Task: estimate the r2SCAN result for a neutral Cu-on-Al antisite in Ni3CuAl4 [Im-3m] (32-atom cell).
Answer: mean density of states in a window of roughly ±0.4 eV centred on EF 0.362 states/eV per atom

Task: estimate the r2SCAN result for the (100) facet of In4GaAs2Sb3 [Imm2, orthorhombic] (8.9 Å film).
Answer: specific surface energy 0.4 J m⁻²

Task: estimate the LDA result for a 2D sheet of Hf2VS4Se2 [C2/m, monoclinic] (2 layers).
Answer: mean density of states in a window of roughly ±0.2 eV centred on EF 0.504 states/eV per atom, spin polarization near the Fermi level 92.00 % and max. atomic spin moment ms 1.022 μB

Task: estimate the BLYP result for a Fe(Si) center in CdSiP2 chalcopyrite (1 in 8) (remark: doubtful).
Answer: theoretical largest spacing between adjacent energy levels near the Fermi level 0.451 eV
Measurements on undoped CdSiP2 (chalcopyrite, I-42d) find a band gap of 2.1 eV (77 K, pseudodirect).

Task: estimate the HSE06 result for Ag substituting for Rh (6-fold site) in Yb4Rh7Sb6 [Im-3m] (1 in 14).
Answer: mean density of states in a window of roughly ±0.4 eV centred on EF 0.261 states/eV per atom

Q: What does PBEsol give for the (11-20) facet of SrRuFeO6 [P312, trigonal] (5.0 Å film)?
A: The EA is 5.3 eV.

Task: estimate the HSE06 result for a neutral In vacancy in Ni5InTe [P4/mmm] (28-atom cell, from the pure elements) (remark: doubtful: it includes the strain energy of another functional's geometry).
Answer: E_f 2.9 eV

Q: What does PBEsol give for a Cu(Cd) center in chalcopyrite CdGeAs2 [I-42d, tetragonal] (12.5% Cu)?
A: The theoretical ε(lowest unoccupied) − ε(highest occupied) is 0.000 eV.

Q: What does LDA give for the (11-20) facet of YH2Cl [P6/mmm, hexagonal] (15.2 Å film)?
A: The IP is 4.7 eV.

Q: What does HSE06 give for an As(Ge) center in YNi2GeP [I4mm, tetragonal] (1 in 5)?
A: The substitutional energy is -0.4 eV.

Task: estimate the HSE12 result for a film, in (11-20) orientation, of HfN (about 8 Å thick, with Zr for the outermost Hf).
Answer: mean density of states in a window of roughly ±0.2 eV centred on EF 0.212 states/eV per atom

Task: estimate the PBEsol result for the (100) facet of NaMg2InSe4 [I-42m, tetragonal] (15.6 Å film).
Answer: IP 5.5 eV